First-principles data

crystal  symmetry  system  theory  calculated band gap [eV]  measured
Co3VZr2  P63/mmc, #194  -  HSEsol  0.00  -
Zn3Hg2Se2Te3  R3m, #160  (11-20) facet, 8.6 Å thick film  LDA  1.04  -
Zn2PtCo  Fm-3m, #225  (110) facet, 4.2 Å thick film  HSE06  0.00  -
BP  P63/mmc, #194  -  r²SCAN+rVV10  0.83  BP (adamantine, F-43m): band gap = 2.0 eV (300 K)
RuSe2  C2/m  sheet, 1 layer  HSE06+D3  1.71  bulk RuSe2 (Pa-3): band gap = 0.9 eV
Sn3Sb2Se6  P-31m, #162  (10-11) facet, 9.3 Å thick film  HSE06  0.64  -
HfPdCu  P4/mmm  (110) surface, 9.5 Å film  HSE06  0.00  -
Y6C2PS3  C2/m  (010) surface, 5.6 Å film  HSE12  0.00  -